DFT results

We ran HSE06 on r2SCAN+rVV10 geometries on wurtzite GaN with Ca on 8.33% of the cation sites and Si on 8.33% of the cation sites ((0001) film at +2% biaxial strain, one quasi-random Ga40Ca4Si4N48 cell, uniform polarization reversal through the layered hexagonal structure) (remark: not checked against measurements) and found that its energy barrier for polarization reversal is 458.6 meV per formula unit.
We ran r2SCAN on wurtzite Al0.75Sc0.25N with Si on 4.17% of the cation sites and C on 4.17% of the anion sites (stress-free, one quasi-random Al34Sc12Si2C2N46 cell, uniform polarization reversal through the layered hexagonal structure) (remark: not checked against measurements) and found that its energy barrier for polarization reversal is 158.3 meV per formula unit, its E_reversed − E_initial (dopants fixed in place) is 42.4 meV per formula unit and its ½ΔP on switching, c-axis component is 118.8 μC cm⁻².
We ran LDA on ZnS in the B4 (wurtzite) structure (stress-free, lowest unconstrained path found for polarization reversal in 48 formula units) (remark: not checked against measurements) and found that its energy barrier for polarization reversal is 90.1 meV per formula unit.
When Mg-substituted polar orthorhombic HfO₂ with Mg on 6.25% of cation sites and 3.12% of the O sites vacant to compensate it ((001) film biaxially strained by -2%, one Hf₃₀Mg₂O₆₂ SQS, P reversal in 32 f.u., lowest path found, path unconstrained) is calculated with HSE06 on r2SCAN+rVV10 geometries (remark: not checked against measurements), the energy barrier for polarization reversal is 33.2 meV per formula unit.
When GaN (wurtzite), Li content 4.17% and Ta content 4.17% of cation sites (0 GPa, one Ga₄₄Li₂Ta₂N₄₈ quasirandom supercell, lowest of the unconstrained ferroelectric switching paths found, 48 formula units) is calculated with PBEsol (remark: not checked against measurements), the energy barrier for polarization reversal is 99.2 meV per formula unit.
When ZnO (wurtzite), Li content 25% and Ga content 25% of cation sites (0 GPa, one Zn₂₄Li₁₂Ga₁₂O₄₈ quasirandom supercell, lowest of the unconstrained ferroelectric switching paths found, 48 formula units) is calculated with PBEsol (remark: not checked against measurements), the energy barrier for polarization reversal is 41.6 meV per formula unit.
We ran LDA on wurtzite Zn₀.₆₇Mg₀.₃₃O:Li (4.17% of cation sites) with compensating O vacancies (2.08% of O sites) (0 GPa, one Zn₃₀Mg₁₆Li₂O₄₇ quasirandom supercell, lowest of the unconstrained ferroelectric switching paths found, 48 formula units) (remark: not checked against measurements; its saddle is one of uniform reversal) and found that its energy barrier for polarization reversal is 40.9 meV per formula unit.
We ran r2SCAN on AlN (wurtzite), B content 8.33% and La content 8.33% of cation sites (stress-free, one Al₄₀B₄La₄N₄₈ SQS, homogeneous ferroelectric reversal along the path through the layered-hexagonal nonpolar reference) (remark: not checked against measurements) and found that its energy barrier for polarization reversal is 305.4 meV per formula unit, its E_reversed − E_initial (dopants fixed in place) is -2.9 meV per formula unit and its ½ΔP on switching, c-axis component is 128.5 μC cm⁻².
When wurtzite AlN with Zn on 16.7% of the cation sites and Hf on 16.7% of the cation sites ((0001) film at +3% biaxial strain, one quasi-random Al32Zn8Hf8N48 cell, lowest unconstrained path found for polarization reversal in 48 formula units) is calculated with PBEsol (remark: not checked against measurements), the energy barrier for polarization reversal is 54.6 meV per formula unit.
When Al₀.₆₇Sc₀.₃₃N (wurtzite), Ca content 4.17% and Ti content 4.17% of cation sites (0 GPa, one Al₂₈Sc₁₆Ti₂Ca₂N₄₈ quasirandom supercell, lowest of the unconstrained ferroelectric switching paths found, 48 formula units) is calculated with HSE06 on r2SCAN+rVV10 geometries (remark: not checked against measurements; its saddle is one of uniform reversal), the energy barrier for polarization reversal is 54.3 meV per formula unit.
When Sr-substituted polar orthorhombic HfO₂ with Sr on 6.25% of cation sites and 3.12% of the O sites vacant to compensate it ((111) film biaxially strained by -2%, one Hf₃₀Sr₂O₆₂ SQS, P reversal in 32 f.u., lowest path found, path unconstrained) is calculated with LDA (remark: not checked against measurements; the path passes a structure below both polar states), the energy barrier for polarization reversal is 20.9 meV per formula unit.
When ZrO₂ (polar orthorhombic, No. 29) doped with Sr and Nb on 3.12% and 6.25% of the cation sites respectively (zero pressure, single Zr₂₉Nb₂SrO₆₄ SQS realization, uniform (no nucleation or domain walls) switching via Pbcm with through-plane O displacement past the cations) is calculated with PBEsol (remark: not checked against measurements), the energy barrier for polarization reversal is 124.0 meV per formula unit, the E_reversed − E_initial (dopants fixed in place) is -0.6 meV per formula unit and the ½ΔP on switching, c-axis component is 66.1 μC cm⁻².
We ran PBEsol on AlN (wurtzite), Zn content 8.33% and Ti content 8.33% of cation sites ((0001) film biaxially strained by +1%, one Al₄₀Zn₄Ti₄N₄₈ SQS, P reversal in 48 f.u., lowest path found, path unconstrained) (remark: not checked against measurements) and found that its energy barrier for polarization reversal is 74.7 meV per formula unit.
When La-substituted polar orthorhombic ZrO₂ with La on 6.25% of cation sites and 1.56% of the O sites vacant to compensate it ((001) film biaxially strained by -1%, one Zr₃₀La₂O₆₃ SQS, P reversal in 32 f.u., lowest path found, path unconstrained) is calculated with LDA (remark: not checked against measurements), the energy barrier for polarization reversal is 32.0 meV per formula unit.
When polar orthorhombic (Pca21) ZrO2 ((101) film at +1% biaxial strain, lowest unconstrained path found for polarization reversal in 32 formula units) is calculated with r2SCAN (remark: not checked against measurements; its saddle is one of uniform reversal), the energy barrier for polarization reversal is 35.5 meV per formula unit.
When O-substituted wurtzite AlN (anion-site fraction 6.25%) with compensating cation vacancies (cation-site fraction 2.08%) ((0001) film at -1% biaxial strain, Al47N45O3 cell, lowest unconstrained path found for polarization reversal in 48 formula units) is calculated with LDA (remark: not checked against measurements), the energy barrier for polarization reversal is 89.5 meV per formula unit.
We ran r2SCAN+rVV10 on AlN (wurtzite), Ca content 16.7% and Zr content 16.7% of cation sites ((0001) film biaxially strained by -3%, one Al₃₂Ca₈Zr₈N₄₈ SQS, P reversal in 48 f.u., lowest path found, path unconstrained) (remark: not checked against measurements) and found that its energy barrier for polarization reversal is 37.1 meV per formula unit.
When HfO₂ in the polar orthorhombic Pca2_1 structure with N substituted on 1.56% and H on 1.56% of the anion sites (mechanically free, Hf₃₂O₆₂NH cell, homogeneous polarization reversal along the pathway through the tetragonal polymorph) is calculated with LDA (remark: not checked against measurements), the energy barrier for polarization reversal is 74.2 meV per formula unit, the E_reversed − E_initial (dopants fixed in place) is 3.3 meV per formula unit and the ½ΔP on switching, c-axis component is 55.4 μC cm⁻².
We ran HSE06 on r2SCAN+rVV10 geometries on Ca-substituted wurtzite ZnO (25% cation-site substitution) (biaxially strained (-3%) (0001) film, single Zn₃₆Ca₁₂O₄₈ SQS, coherent polarization reversal through the layered hexagonal phase) (remark: not checked against measurements) and found that its energy barrier for polarization reversal is 286.7 meV per formula unit.
We ran PBEsol on Mg-substituted polar orthorhombic Hf₀.₂₅Zr₀.₇₅O₂ with Mg on 6.25% of cation sites and 3.12% of the O sites vacant to compensate it (zero pressure, single Zr₂₃Hf₇Mg₂O₆₂ SQS realization, uniform (no nucleation or domain walls) switching via Pbcm with through-plane O displacement past the cations) (remark: not checked against measurements) and found that its energy barrier for polarization reversal is 146.7 meV per formula unit, its E_reversed − E_initial (dopants fixed in place) is 15.6 meV per formula unit and its ½ΔP on switching, c-axis component is 68.8 μC cm⁻².
We ran HSE06 on r2SCAN+rVV10 geometries on HfO₂ (polar orthorhombic, No. 29) doped with Al and W on 6.25% and 3.12% of the cation sites respectively (zero pressure, single Hf₂₉Al₂WO₆₄ SQS realization, uniform (no nucleation or domain walls) switching via Pbcm with through-plane O displacement past the cations) (remark: not checked against measurements) and found that its energy barrier for polarization reversal is 195.6 meV per formula unit.
We ran PBEsol on AlN (wurtzite), Ca content 8.33% and Zr content 8.33% of cation sites ((0001) film biaxially strained by +1%, one Al₄₀Ca₄Zr₄N₄₈ SQS, P reversal in 48 f.u., lowest path found, path unconstrained) (remark: not checked against measurements) and found that its energy barrier for polarization reversal is 64.6 meV per formula unit.
We ran HSE06 on r2SCAN+rVV10 geometries on Er-substituted polar orthorhombic Hf₀.₅Zr₀.₅O₂ with Er on 6.25% of cation sites and 1.56% of the O sites vacant to compensate it ((001) film biaxially strained by 0%, one Hf₁₅Zr₁₅Er₂O₆₃ SQS, P reversal in 32 f.u., lowest path found, path unconstrained) (remark: not checked against measurements; the path passes a structure below both polar states) and found that its energy barrier for polarization reversal is 34.9 meV per formula unit.
When polar orthorhombic (Pca21) ZrO2 with Er on 6.25% of the cation sites and compensating vacancies on 1.56% of the O sites ((111) film at +2% biaxial strain, one quasi-random Zr30Er2O63 cell, uniform polarization reversal with the polar and spacer layers swapping roles) is calculated with r2SCAN (remark: not checked against measurements), the energy barrier for polarization reversal is 14.5 meV per formula unit, the E_reversed − E_initial (dopants fixed in place) is 7.3 meV per formula unit and the ½ΔP on switching, c-axis component is 38.4 μC cm⁻².
When w-AlN:(Hf,C) with Hf substituting 2.08% of cations and C substituting 2.08% of anions (0 GPa, one Al₄₇HfCN₄₇ quasirandom supercell, lowest of the unconstrained ferroelectric switching paths found, 48 formula units) is calculated with r2SCAN+rVV10 (remark: not checked against measurements), the energy barrier for polarization reversal is 85.6 meV per formula unit.
We ran HSE06 on r2SCAN+rVV10 geometries on Ba-substituted polar orthorhombic Hf₀.₅Zr₀.₅O₂ with Ba on 3.12% of cation sites and 1.56% of the O sites vacant to compensate it (biaxially strained (+1%) (001) film, single Zr₁₆Hf₁₅BaO₆₃ SQS, coherent polarization reversal through the tetragonal structure) (remark: not checked against measurements; the tetragonal structure is distorted) and found that its energy barrier for polarization reversal is 51.4 meV per formula unit.
When Sr-substituted polar orthorhombic Hf₀.₇₅Zr₀.₂₅O₂ with Sr on 3.12% of cation sites and 1.56% of the O sites vacant to compensate it (σ = 0, Hf₂₃Zr₈SrO₆₃ SQS (one configuration), homogeneous P reversal through P4_2/nmc) is calculated with r2SCAN+rVV10 (remark: not checked against measurements), the energy barrier for polarization reversal is 66.2 meV per formula unit, the E_reversed − E_initial (dopants fixed in place) is 29.3 meV per formula unit and the ½ΔP on switching, c-axis component is 49.1 μC cm⁻².